{"formula": "Al2Ga3As5", "sg": "Cm", "case": "neutral v_As (site 1 of 3), simulation box of 30 atoms", "xc": "PBE", "mean outward NN displacement Δr around the defect [Å]": -0.222, "maximum host-atom displacement Δr_max [Å]": 0.509}
{"formula": "ZrHfN2", "sg": "Pm", "case": "neutral v_Hf (site 1 of 3), simulation box of 24 atoms", "xc": "r2SCAN", "mean outward NN displacement Δr around the defect [Å]": 0.119, "maximum host-atom displacement Δr_max [Å]": 0.128}
{"formula": "copper chromium disulfide", "sg": "R3m", "case": "neutral Cr_Cu, simulation box of 28 atoms", "xc": "PBEsol", "mean outward NN displacement Δr around the defect [Å]": 0.004, "maximum host-atom displacement Δr_max [Å]": 0.056}
{"formula": "CaAl2Si2", "sg": "P-3m1", "case": "neutral Al-on-Ca antisite, under +1% of biaxial strain in the (0001) plane, 30-atom cell", "xc": "PBE", "mean outward NN displacement Δr around the defect [Å]": -0.142, "maximum host-atom displacement Δr_max [Å]": 0.144}
{"formula": "AlZnGaO4", "sg": "R3m", "case": "neutral v_O (next to 1 Ga and 3 Zn), simulation box of 28 atoms", "xc": "PBEsol", "mean outward NN displacement Δr around the defect [Å]": -0.112, "maximum host-atom displacement Δr_max [Å]": 0.387}
{"formula": "thallium bismuth sulfide", "sg": "R-3m", "case": "neutral v_S, simulation box of 28 atoms", "xc": "PBE", "mean outward NN displacement Δr around the defect [Å]": -0.037, "maximum host-atom displacement Δr_max [Å]": 0.131}
{"formula": "cadmium silicon phosphide", "sg": "P3m1", "case": "neutral Cd_P (next to 1 Cd and 3 Si), simulation box of 36 atoms", "xc": "LDA", "mean outward NN displacement Δr around the defect [Å]": 0.184, "maximum host-atom displacement Δr_max [Å]": 0.363}
{"formula": "Al9Nb2TaTi4", "sg": "Pmmm", "case": "neutral Al_Ti (site 2 of 4), simulation box of 32 atoms", "xc": "LDA", "mean outward NN displacement Δr around the defect [Å]": -0.009, "maximum host-atom displacement Δr_max [Å]": 0.092}
{"formula": "RuCoSi2Sb2", "sg": "R3m", "case": "neutral Ru vacancy, 24-atom cell", "xc": "PBEsol", "mean outward NN displacement Δr around the defect [Å]": -0.040, "maximum host-atom displacement Δr_max [Å]": 0.640}
{"formula": "Sb4SSe3Te2", "sg": "P1", "case": "neutral v_Sb (site 3 of 4), simulation box of 30 atoms", "xc": "rev-vdW-DF2", "mean outward NN displacement Δr around the defect [Å]": 0.084, "maximum host-atom displacement Δr_max [Å]": 0.197}
{"formula": "Al3CuPt", "sg": "P3m1", "case": "neutral Cu_Pt, simulation box of 30 atoms", "xc": "PBE", "mean outward NN displacement Δr around the defect [Å]": -0.022, "maximum host-atom displacement Δr_max [Å]": 0.047}
{"formula": "NiTi3Si4", "sg": "Pm", "case": "neutral v_Ti (8-fold site), simulation box of 32 atoms", "xc": "PBEsol", "mean outward NN displacement Δr around the defect [Å]": -0.189, "maximum host-atom displacement Δr_max [Å]": 0.798}
{"formula": "silica", "sg": "P6_322", "case": "neutral v_Si, simulation box of 36 atoms", "xc": "PBE", "mean outward NN displacement Δr around the defect [Å]": -0.001, "maximum host-atom displacement Δr_max [Å]": 0.214}
{"formula": "Ru2Pt", "sg": "R32", "case": "neutral Ru vacancy (next to 4 Pt and 8 Ru), 24-atom cell", "xc": "r2SCAN", "mean outward NN displacement Δr around the defect [Å]": -0.015, "maximum host-atom displacement Δr_max [Å]": 0.073}
{"formula": "A15 Nb3Si", "case": "neutral v_Nb, simulation box of 32 atoms", "xc": "PBE", "mean outward NN displacement Δr around the defect [Å]": 0.004, "maximum host-atom displacement Δr_max [Å]": 0.232}
{"formula": "chromium oxybromide", "sg": "Pmmn", "case": "neutral v_O, simulation box of 24 atoms", "xc": "rev-vdW-DF2", "mean outward NN displacement Δr around the defect [Å]": -0.005, "maximum host-atom displacement Δr_max [Å]": 0.080}
{"formula": "CaBa3H8", "sg": "Pm-3m", "case": "neutral v_H, simulation box of 48 atoms", "xc": "PBE", "mean outward NN displacement Δr around the defect [Å]": -0.046, "maximum host-atom displacement Δr_max [Å]": 0.296}
{"formula": "Al2GaYN4", "sg": "P-42m", "case": "neutral v_Y, simulation box of 32 atoms", "xc": "PBEsol", "mean outward NN displacement Δr around the defect [Å]": 0.003, "maximum host-atom displacement Δr_max [Å]": 0.061}
{"formula": "HfSnGe2Si2N8", "sg": "P1", "case": "neutral Si vacancy (site 2 of 2), 28-atom cell", "xc": "r2SCAN", "mean outward NN displacement Δr around the defect [Å]": 0.284, "maximum host-atom displacement Δr_max [Å]": 0.421}
{"formula": "Ge3Si", "sg": "R-3m", "case": "neutral Ge_Si, biaxial ε∥ = +1% in (0001) ({111} in cubic indices), 32 atoms/cell", "xc": "PBE", "mean outward NN displacement Δr around the defect [Å]": 0.039, "maximum host-atom displacement Δr_max [Å]": 0.042}
{"formula": "rutile nickel fluoride", "sg": "P4_2/mnm", "case": "neutral v_Ni, simulation box of 24 atoms", "xc": "PBEsol", "mean outward NN displacement Δr around the defect [Å]": 0.127, "maximum host-atom displacement Δr_max [Å]": 0.155}
{"formula": "GaIn3O6", "sg": "R3", "case": "neutral Ga_In (site 2 of 3), simulation box of 40 atoms", "xc": "PBE", "mean outward NN displacement Δr around the defect [Å]": -0.118, "maximum host-atom displacement Δr_max [Å]": 0.162}
{"formula": "VTiHfN3", "sg": "P3m1", "case": "neutral Ti_Hf, simulation box of 24 atoms", "xc": "PBEsol", "mean outward NN displacement Δr around the defect [Å]": -0.029, "maximum host-atom displacement Δr_max [Å]": 0.166}
{"formula": "tetragonal Fe2As", "sg": "P4/nmm", "case": "neutral As-on-Fe antisite (9-fold site), 24-atom cell", "xc": "PBE", "mean outward NN displacement Δr around the defect [Å]": 0.052, "maximum host-atom displacement Δr_max [Å]": 0.172}